When CuAlOSe (Pmm2) is calculated with PBE+D3(BJ) (remark: doubtful), the density of states within about 0.2 eV of the Fermi level is 0.418 states/eV per atom. When RuIrGeSi (P4mm, tetragonal) is calculated with PBE, the density of states within about 0.2 eV of the Fermi level is 0.466 states/eV per atom, the Drude plasma energy (mean over directions) is 5.835 eV, the Drude plasma energy (in the basal plane) is 6.071 eV, the Drude plasma energy (along c) is 5.334 eV, the resistivity times mean free path, ρλ (mean over directions) is 10.27 10⁻¹⁶ Ω m² and the resistivity times mean free path, ρλ (in the basal plane) is 10.38 10⁻¹⁶ Ω m². When ordered NiGe0.5Si0.5 (Pmc21, orthorhombic) (+2.4% biaxial strain in the (001) plane) is calculated with rev-vdW-DF2, the density of states within about 0.2 eV of the Fermi level is 0.343 states/eV per atom, the energy relative to the unstrained cell is 8.223 meV/atom and the mean in-plane stress, positive in tension is 4.545 GPa. We ran WC on Ta2NbC3 (Immm, orthorhombic) and found that its density of states within about 0.2 eV of the Fermi level is 0.323 states/eV per atom.